First-principles data

[r²SCAN+U] α-FeF₃: shear modulus = 37 GPa, Young's modulus = 75 GPa
[DFT (r2SCAN)] tetragonal CaRu₂As₂ (I4/mmm): volume = 18.1 Å³ per atom